First-principles data

DFT (LDA) predicts that HfZr2N in Cmc21 (remark: doubtful: it includes the strain energy of another functional's geometry) has a formation energy of -1.2 eV/atom.

revTPSS predicts that ordered YSc0.5In0.5N2 in Pmm2 (remark: doubtful: it includes the strain energy of another functional's geometry) has a formation energy of -1.3 eV/atom.

DFT (r2SCAN) gives Li8 Sn1 in I4/mmm a formation energy of -0.2 eV/atom.

MACE-MPA-0 (machine-learned potential) gives Co1 Fe8 Mn4 Ni1 in C2 a formation energy of 0.1 eV/atom.

hybrid DFT (HSE06) gives ZnSc2CSn in P4/mmm (remark: doubtful: it includes the strain energy of another functional's geometry) a formation energy of -0.5 eV/atom.

TM predicts that Re3 S5 Se1 in P3m1 (remark: doubtful: it includes the strain energy of another functional's geometry) has a formation energy of -0.3 eV/atom.

DFT (r2SCAN) gives As6 In7 N1 in R3m a formation energy of -0.2 eV/atom.

hybrid DFT (HSE06) gives F3 O4 Sb1 Sn3 in R3 a formation energy of -1.7 eV/atom.

LAK gives Si2 Te3 in P-31m (remark: doubtful: it includes the strain energy of another functional's geometry) a formation energy of 0.1 eV/atom. As measured, Si2 Te3 (P-31c) has a formation enthalpy of -18.3 kcal/mol (mass spectrometry of vapour).

DFT (r2SCAN) predicts that Cd1 H6 Os1 in R-3 has a formation energy of 0.6 eV/atom.

SevenNet-0 (machine-learned potential) predicts that S3 Y8 in R-3m has a formation energy of -1.1 eV/atom.

PET-OMat-S (machine-learned potential) predicts that ordered Hf2NiAs0.75P0.25 in Cm has a formation energy of -0.8 eV/atom.

TPSS predicts that Au1 Zn5 in Amm2 (remark: doubtful: it includes the strain energy of another functional's geometry) has a formation energy of -0.1 eV/atom.

DFT (PBEsol) gives Ba1 Bi1 in P63/mmc a formation energy of -0.9 eV/atom.

DFT (r2SCAN) predicts that Nb2 Pd3 Pt3 in Pmmm has a formation energy of -0.6 eV/atom.

hybrid DFT (HSE06) predicts that At2 Cl2 Cs2 Sn1 in I4/mmm has a formation energy of -1.5 eV/atom.

DFT (r2SCAN) predicts that S3 Te1 Ti5 in Cm has a formation energy of -1.2 eV/atom.

WC gives Fe7 N2 Tl1 in P4/mmm a formation energy of 0.0 eV/atom.

r²SCAN+D3(BJ) gives Hf1 Se8 W2 in P-3m1 a formation energy of -0.3 eV/atom.

DFT (PBEsol) gives La1 Na2 Te4 Y1 in P2/m a formation energy of -1.3 eV/atom.

BLYP predicts that Ag1 K2 in P6/mmm (remark: doubtful: it includes the strain energy of another functional's geometry) has a formation energy of 0.0 eV/atom.

optB86b-vdW predicts that TiSnPtS6 in P-31c (remark: doubtful: it includes the strain energy of another functional's geometry) has a formation energy of -0.8 eV/atom.

revTPSS predicts that SnBr2 in P42/mnm (remark: doubtful: it includes the strain energy of another functional's geometry) has a formation energy of -0.9 eV/atom. As measured, SnBr2 (Pnma) has a formation enthalpy of -264.8 kJ/mol (298 K).

AM05 predicts that ordered Sn0.5Ge0.5In2Se4 in R3m (remark: doubtful: it includes the strain energy of another functional's geometry) has a formation energy of -0.4 eV/atom.